tetragonal Li2MgNb2O7 (space group I4/mmm, No. 139) was studied in DFT-LDA, where its hole eff. mass (directional harmonic avg.) equals 1.843 mₑ.

Within DFT (PBE), tetragonal InAlP2 (space group P-4m2, No. 115) (uniaxially strained by +1% along [110], zero transverse strain) (remark: without LO-TO splitting) is found to have a maximum zone-center phonon frequency (no LO-TO splitting) of 395 cm^-1.